Computed values

| formula | symmetry | case | theory | N(E) within ~0.4 eV of E<sub>F</sub> [states/eV per atom] |
|---|---|---|---|---|
| Au<sub>2</sub>InSn | P-6m2 | superlattice with 3/3 periodicity | r2SCAN+D3(BJ)-ATM | 0.336 |
| CdHgS2 | P4/nmm | 2 + 2 superlattice | MS-B86bl | 0.304 |
| AgBi<sub>2</sub>HgSr<sub>2</sub> | P3m1 | superlattice with 2/2 periodicity | DFT-HSE06 | 0.165 |
| PdPtSi | P4/nmm | superlattice with 1/1 periodicity | WC | 0.312 |
| Co<sub>2</sub>SiY | Cmcm | - | DFT-r2SCAN | 0.692 |
| Al<sub>6</sub>NbTa | P4/nmm | superlattice with 2/2 periodicity | DFT-r2SCAN | 0.145 |
| Al<sub>2</sub>GeMn | P6<sub>3</sub>/mmc | - | DFT-r2SCAN | 0.517 |
| MoPtSi | Pnma | - | r2SCAN+SOC | 0.578 |